* Zn6RuMg (C2/m): r²SCAN Bader volume averaged over Mg sites 5.5 Å3, Bader volume averaged over Ru sites 20.3 Å3, Bader volume averaged over Zn sites 14.7 Å3
* In2Sr2BaO6 (I4mm): r²SCAN Bader volume averaged over Ba sites 23.7 Å3, Bader volume averaged over Sr sites 17.3 Å3, Bader volume averaged over In sites 12.9 Å3, Bader volume averaged over O sites 15.6 Å3
* wurtzite BeS (P63mc): r²SCAN Bader volume averaged over Be sites 2.0 Å3, Bader volume averaged over S sites 26.9 Å3
* Cs4KHg3F12 (Im-3m): r²SCAN Bader volume averaged over Cs sites 34.9 Å3, Bader volume averaged over K sites 17.5 Å3, Bader volume averaged over Hg sites 16.9 Å3, Bader volume averaged over F sites 15.9 Å3
* VF4 (Cmmm): r2SCAN+U+rVV10 Bader volume averaged over V sites 6.8 Å3, Bader volume averaged over F sites 13.7 Å3
* Hf2ZrIn3 (Cmmm): r²SCAN Bader volume averaged over Hf sites 18.8 Å3, Bader volume averaged over Zr sites 18.0 Å3, Bader volume averaged over In sites 24.6 Å3
* Y5Se5S2 (C2/m): r2SCAN+rVV10 Bader volume averaged over Y sites 15.2 Å3, Bader volume averaged over Se sites 32.2 Å3, Bader volume averaged over S sites 29.9 Å3
* C14H16MnN2O6 (P21/c): r2SCAN+rVV10 Bader volume averaged over N sites 14.2 Å3, Bader volume averaged over H sites 5.1 Å3, Bader volume averaged over Mn sites 10.0 Å3, Bader volume averaged over C sites 9.3 Å3, Bader volume averaged over O sites 16.9 Å3
* Sr6Ca2Mg (P42/mnm): r²SCAN Bader volume averaged over Sr sites 36.9 Å3, Bader volume averaged over Ca sites 74.1 Å3, Bader volume averaged over Mg sites 71.4 Å3
* BiSr6P2I3 (C2/m): r2SCAN+rVV10 Bader volume averaged over Sr sites 21.3 Å3, Bader volume averaged over Bi sites 56.3 Å3, Bader volume averaged over P sites 44.8 Å3, Bader volume averaged over I sites 53.6 Å3
* PaCuNaS3 (Cmcm): r²SCAN Bader volume averaged over Na sites 10.3 Å3, Bader volume averaged over Cu sites 13.3 Å3, Bader volume averaged over Pa sites 19.8 Å3, Bader volume averaged over S sites 29.7 Å3
* PdZr4C2 (Cmcm): r²SCAN Bader volume averaged over Zr sites 14.4 Å3, Bader volume averaged over Pd sites 26.5 Å3, Bader volume averaged over C sites 15.5 Å3
* WCoP8 (P-31c): r²SCAN Bader volume averaged over W sites 14.4 Å3, Bader volume averaged over Co sites 10.2 Å3, Bader volume averaged over P sites 15.0 Å3
* InNi2Er4Ge4 (C2/m): r²SCAN Bader volume averaged over Er sites 16.2 Å3, Bader volume averaged over Ni sites 15.2 Å3, Bader volume averaged over In sites 26.8 Å3, Bader volume averaged over Ge sites 22.2 Å3
* Be2HgBaF8 (C2/m): r²SCAN Bader volume averaged over Ba sites 24.7 Å3, Bader volume averaged over Hg sites 18.3 Å3, Bader volume averaged over Be sites 1.3 Å3, Bader volume averaged over F sites 15.3 Å3
* La5Si3O (P63/mcm): r²SCAN Bader volume averaged over La sites 23.5 Å3, Bader volume averaged over Si sites 33.8 Å3, Bader volume averaged over O sites 14.2 Å3